First-principles data

CaYPt4In2 (space group #187), (11-20) facet, thickness t = 4.5 Å by r2SCAN → mean distance to the nearest neighbour 2.742 Å, distance between the film's outermost nuclei 2.615 Å, shortest distance between two atoms 2.703 Å
MnAg3S4 (space group I-42m) by r2SCAN → density of states within about 0.2 eV of the Fermi level 0.352 states/eV per atom, spin polarisation near the Fermi level 80.05 %, largest spin moment on one atom 2.611 μB
Pt2Ge (space group #139), Al dopant on a Ge site (Al_{Ge}), sublattice concentration 1/8 by r2SCAN → lattice constant a 3.985 Å, lattice constant c 6.245 Å, mean distance from the doped site to its 8 nearest neighbours 2.527 Å, change in volume per atom -0.493 %
Nb4W2Co8CuAg (space group #69) by PBEsol → energy of formation 0.04 eV per atom
ScZrNi2 (space group #225), (110) facet, thickness t = 4.5 Å by r2SCAN → density of states within about 0.2 eV of the Fermi level 0.832 states/eV per atom
CaBi2F8, (100) slab, approximately 8 Å thick, indexed in the ordered unit cell, with Cl on the outermost F sites by PBEsol → mean distance to the nearest neighbour 2.307 Å, height between the outermost atoms 9.402 Å, distance from a replaced site to the nearest atom of the rest of the film 2.493 Å
Cu10Sn3 (space group P63/m), Ag substituting for Cu (site 2 of 4), 1 in 20 by HSE06 → density of states within about 0.4 eV of the Fermi level 0.178 states/eV per atom
In2Al3BAs6 (space group #8), Si dopant on an In site (Si_{In}) (site 2 of 2), sublattice concentration 1/6 by HSE06 (remark: doubtful: it includes the strain energy of another functional's geometry) → substitution energy 1.06 eV
SrPtIn (space group #189), (10-10) facet, thickness t = 13.1 Å by r2SCAN+SOC (remark: doubtful: it includes the strain energy of another functional's geometry) → surface energy 0.84 J/m²
SrAg2Zn (space group #166) by LDA → density of states within about 0.4 eV of the Fermi level 0.396 states/eV per atom
TiMoSi (space group Pnma), neutral N interstitial, 24-atom cell, from the pure elements by vdW-DF-C09 (remark: doubtful: it includes the strain energy of another functional's geometry) → defect formation energy -0.82 eV
Ti2PtAl3 (space group #194), (10-10) facet, thickness t = 4.5 Å by r2SCAN → net moment 0.37 μB per atom
Pb2CdSn3S6 (space group P-1), In substituting for Cd, 1 in 4 by SOGGA → calculated gap between filled and empty levels 0.000 eV
TaNb4Se2S2 (space group C2/m), (001) surface, 20.8 Å film by r2SCAN → mean distance to the nearest neighbour 2.580 Å, distance between the film's outermost nuclei 19.62 Å, shortest distance between two atoms 2.489 Å
Y8PSe4S3 (space group #166), neutral S vacancy (V_{S}), 32 atoms/cell by r2SCAN → density of states within about 0.4 eV of the Fermi level 0.406 states/eV per atom
ordered NbW0.25Mo0.75 (space group #123) by HISS → density of states within about 0.4 eV of the Fermi level 0.634 states/eV per atom